DFT results

rev-vdW-DF2 gives Al(C2H5)(CH3O) on Al-terminated Al3Ta(110) a smallest bond length between Al of the adsorbate and Ta of the surface of 2.70 Å, a shortest adsorbate-surface Al-Al bond length of 2.83 Å, a smallest bond length between O of the adsorbate and Al of the surface of 1.90 Å, an Al–C bond length in the adsorbate of 1.98 Å, a length of the C–C bond in the adsorbed state of 1.54 Å and an Al–O bond length in the adsorbate of 1.87 Å.